Calculated properties

Ta-doped antipolar o-HfO2 (Pbca) with 12.5% Ta and 3.12% compensating vacancies, both as fractions of the cation sites, 0 GPa, Hf27Ta4O64 quasirandom supercell, single configuration
functional: r²SCAN+rVV10
V per cation: 32.56 Å3

polar orthorhombic (Pca21) Hf0.5Zr0.5O2 with Mg on 3.12% of the cation sites and compensating vacancies on 1.56% of the O sites, clamped to the polar phase's (001) plane at -1% biaxial strain, in its own lowest orientation, one quasi-random Zr16Hf15MgO63 cell
functional: r²SCAN+rVV10
V per cation: 33.05 Å3
mean of the two in-plane normal stresses (positive in tension): -4.7 GPa

wurtzite GaN doped with 50% Sc on the cation sites, with the dopants aligned in continuous columns along the c axis, stress-free Ga24Sc24N48 supercell, lowest-barrier unconstrained polarization reversal pathway found in 48 f.u.
functional: r²SCAN+rVV10
volume per cation site (TS): 24.77 Å3
axial ratio c/a of the saddle-point configuration: 1.371
calculated energy band gap (at the transition state): 1.9 eV

wurtzite-type GaN with calcium substituted on 12.5% and zirconium on 12.5% of the cation sites, 0 GPa, Ga36Ca6Zr6N48 quasirandom supercell, single configuration
functional: r²SCAN+rVV10
V per cation: 24.99 Å3
ratio of lattice constants c/a: 1.583
mean wurtzite internal parameter u: 0.3848

polar orthorhombic (Pca21) ZrO2 with Ba on 3.12% of the cation sites and compensating vacancies on 1.56% of the O sites, ε_xx = ε_yy = +2% referred to the polar phase's (111) plane, this phase's own lowest-energy orientation, one SQS realization, Zr31BaO63
functional: r²SCAN+rVV10
V per cation: 34.99 Å3
mean of the two in-plane normal stresses (positive in tension): 5.7 GPa

polar orthorhombic (Pca21) ZrO2 with Ce on 3.12% of the cation sites, stress-free, one quasi-random Zr31CeO64 cell, uniform polarization reversal with oxygen crossing the cation planes, through Pbcm
functional: r²SCAN+rVV10
volume per cation site (TS): 33.26 Å3
calculated energy band gap (at the transition state): 2.5 eV

sphalerite-type Al0.75Sc0.25N with La occupying 2.08% of the cation sublattice, 0 GPa, Al35Sc12LaN48 quasirandom supercell, single configuration
functional: r²SCAN+rVV10
V per cation: 23.00 Å3

wurtzite-type GaN with magnesium substituted on 4.17% and titanium on 4.17% of the cation sites, 0 GPa, Ga44Mg2Ti2N48 quasirandom supercell, single configuration
functional: r²SCAN+rVV10
V per cation: 22.80 Å3
ratio of lattice constants c/a: 1.623
mean wurtzite internal parameter u: 0.3774

wurtzite AlN with Lu on 33.3% of the cation sites, (0001) film at +1% biaxial strain, one quasi-random Al32Lu16N48 cell, uniform polarization reversal through the layered hexagonal structure
functional: r²SCAN+rVV10
volume per cation site (TS): 22.45 Å3
axial ratio c/a of the saddle-point configuration: 1.386
calculated energy band gap (at the transition state): 1.8 eV

Y-doped wurtzite Al0.75Sc0.25N with Y on 16.7% of cation sites, 0 GPa, one Al28Sc12Y8N48 quasirandom supercell, lowest of the unconstrained ferroelectric switching paths found, 48 formula units
functional: r²SCAN+rVV10
volume per cation site (TS): 24.78 Å3
axial ratio c/a of the saddle-point configuration: 1.487
calculated energy band gap (at the transition state): 3.0 eV

tetragonal (P42/nmc) Hf0.5Zr0.5O2 with Ce on 6.25% of the cation sites, clamped to the polar phase's (111) plane at -1% biaxial strain, in its own lowest orientation, one quasi-random Hf15Zr15Ce2O64 cell
functional: r²SCAN+rVV10
V per cation: 33.57 Å3
mean of the two in-plane normal stresses (positive in tension): -1.5 GPa

tetragonal (P42/nmc) Hf0.5Zr0.5O2 with Y on 6.25% of the cation sites, compensating vacancies on 1.56% of the O sites and uncompensated vacancies on 3.12% of the O sites, stress-free, one quasi-random Hf15Zr15Y2O61 cell
functional: r²SCAN+rVV10
V per cation: 33.30 Å3

t-Hf0.5Zr0.5O2:Y (P42/nmc) with 6.25% Y on the cation sublattice and 1.56% charge-compensating V_O on the O sublattice, ε_xx = ε_yy = -3% referred to the polar phase's (001) plane, this phase's own lowest-energy orientation, one SQS realization, Hf15Zr15Y2O63
functional: r²SCAN+rVV10
V per cation: 32.66 Å3
mean of the two in-plane normal stresses (positive in tension): -9.3 GPa

Pca2_1 Hf0.5Zr0.5O2:(Y,Ce) with 6.25% Y and 3.12% Ce on the cation sublattice and 1.56% charge-compensating V_O on the O sublattice, 0 GPa, one Zr15Hf14Y2CeO63 quasirandom supercell, lowest of the unconstrained ferroelectric switching paths found, 32 formula units
functional: r²SCAN+rVV10
volume per cation site (TS): 34.09 Å3
calculated energy band gap (at the transition state): 2.2 eV

antipolar orthorhombic (Pbca) ZrO2 with Ga on 3.12% of the cation sites and Ta on 3.12% of the cation sites, stress-free, one quasi-random Zr30GaTaO64 cell
functional: r²SCAN+rVV10
V per cation: 33.39 Å3

wurtzite-type GaN with lithium substituted on 4.17% and phosphorus on 4.17% of the cation sites, 0 GPa, Ga44Li2P2N48 quasirandom supercell, single configuration
functional: r²SCAN+rVV10
V per cation: 22.37 Å3
ratio of lattice constants c/a: 1.629
mean wurtzite internal parameter u: 0.3767

polar orthorhombic (Pca21) ZrO2 with Lu on 6.25% of the cation sites and compensating vacancies on 1.56% of the O sites, (111) film, +2% biaxial strain, one Zr30Lu2O63 SQS
functional: r²SCAN+rVV10
V per cation: 34.87 Å3
average polar anion displacement relative to the fluorite structure: 0.241 angstrom
mean of the two in-plane normal stresses (positive in tension): 5.9 GPa

B3 (zinc blende) AlN containing 12.5 at.% substitutional Be (cation-site basis) and 4.17% compensating V_N (N-site basis), 0 GPa, Al42Be6N46 quasirandom supercell, single configuration
functional: r²SCAN+rVV10
V per cation: 20.45 Å3

planar-constrained hexagonal h-AlN with 41.7% of the cations replaced by In, 0 GPa, Al28In20N48 quasirandom supercell, single configuration
functional: r²SCAN+rVV10
V per cation: 23.68 Å3
ratio of lattice constants c/a: 1.315

planar-constrained hexagonal h-Al0.83Sc0.17N with 2.08% of the cations replaced by Gd, 0 GPa, Al39Sc8GdN48 quasirandom supercell, single configuration
functional: r²SCAN+rVV10
V per cation: 20.94 Å3
ratio of lattice constants c/a: 1.255

wurtzite GaN with Er on 33.3% of the cation sites, stress-free, one quasi-random Ga32Er16N48 cell, uniform polarization reversal through the layered hexagonal structure
functional: r²SCAN+rVV10
remark: 4f levels left out
volume per cation site (TS): 25.63 Å3
axial ratio c/a of the saddle-point configuration: 1.352
calculated energy band gap (at the transition state): 1.5 eV

polar orthorhombic (Pca21) Hf0.75Zr0.25O2, stress-free, one quasi-random Hf24Zr8O64 cell
functional: r²SCAN+rVV10
V per cation: 33.30 Å3
average polar anion displacement relative to the fluorite structure: 0.287 angstrom

wurtzite-type AlN with magnesium substituted on 25% and germanium on 25% of the cation sites, 0 GPa, Al24Mg12Ge12N48 quasirandom supercell, single configuration
functional: r²SCAN+rVV10
V per cation: 22.10 Å3
ratio of lattice constants c/a: 1.602
mean wurtzite internal parameter u: 0.3811

antipolar orthorhombic (Pbca) ZrO2 with La on 6.25% of the cation sites, Ce on 3.12% of the cation sites and compensating vacancies on 1.56% of the O sites, stress-free, one quasi-random Zr29La2CeO63 cell
functional: r²SCAN+rVV10
V per cation: 34.59 Å3

rocksalt-structured ZnO with substitutional Mg at a cation fraction of 75%, 0 GPa, Mg36Zn12O48 quasirandom supercell, single configuration
functional: r²SCAN+rVV10
V per cation: 18.66 Å3

polar Pca2₁ orthorhombic HfO2, (101) film, biaxial strain ε = +1%, uniform switching, tetragonal pathway
functional: r²SCAN+rVV10
volume per cation site (TS): 33.28 Å3
calculated energy band gap (at the transition state): 5.2 eV

polar orthorhombic (Pca21) Hf0.5Zr0.5O2 with Ca on 6.25% of the cation sites and Nb on 12.5% of the cation sites, stress-free, one quasi-random Hf13Zr13Nb4Ca2O64 cell, uniform polarization reversal with the polar and spacer layers swapping roles
functional: r²SCAN+rVV10
volume per cation site (TS): 33.70 Å3
calculated energy band gap (at the transition state): 3.5 eV

wurtzite Al0.75Sc0.25N with In on 16.7% of the cation sites, stress-free, one quasi-random Al28Sc12In8N48 cell, lowest unconstrained path found for polarization reversal in 48 formula units
functional: r²SCAN+rVV10
volume per cation site (TS): 24.42 Å3
axial ratio c/a of the saddle-point configuration: 1.573
calculated energy band gap (at the transition state): 3.0 eV

rocksalt-structured Ga0.75Sc0.25N with substitutional Al at a cation fraction of 25%, 0 GPa, Ga24Sc12Al12N48 quasirandom supercell, single configuration
functional: r²SCAN+rVV10
V per cation: 19.21 Å3

Lu-doped wurtzite AlN with Lu on 16.7% of cation sites, (0001) film, -1% biaxial strain, Al40Lu8N48 SQS cell, homogeneous polarization switching via the h-BN-like structure
functional: r²SCAN+rVV10
volume per cation site (TS): 20.20 Å3
axial ratio c/a of the saddle-point configuration: 1.458
calculated energy band gap (at the transition state): 2.7 eV

polar orthorhombic (Pca21) HfO2 with Ba on 3.12% of the cation sites and compensating vacancies on 1.56% of the O sites, (001) film, biaxial strain ε = -3%, one Hf31BaO63 quasirandom cell, lowest-lying unconstrained +P to −P path found, 32 f.u.
functional: r²SCAN+rVV10
volume per cation site (TS): 32.38 Å3
calculated energy band gap (at the transition state): 4.7 eV

oxygen-deficient HfO2 in the antipolar Pbca phase, with 1.56% of oxygen sites empty and no charge compensation, epitaxially constrained to the polar phase's 0% biaxially strained (111) plane, in its own most stable orientation, Hf32O63 cell
functional: r²SCAN+rVV10
V per cation: 32.89 Å3
mean of the two in-plane normal stresses (positive in tension): 0.9 GPa